Computed values

SrPbSn2O6 (R3) by r²SCAN+rVV10 (remark: doubtful: the cell and its end members may not have kept one structure) -> energy of mixing from PbSnO3 and SrSnO3 in the R-3 structure 10.26 meV/atom